First-principles data

crystal  space group  theory  result
orthorhombic Mg$_3$Hf$_5$  Pmm2, no. 25  r2SCAN meta-GGA  mean Bader basin volume (Mg) 9.4 Å³; mean Bader basin volume (Hf) 29.8 Å³
tetragonal Y$_5$Co$_2$Ir  I4/mcm, no. 140  r2SCAN meta-GGA  mean Bader basin volume (Y) 18.1 Å³; mean Bader basin volume (Co) 25.5 Å³; mean Bader basin volume (Ir) 41.5 Å³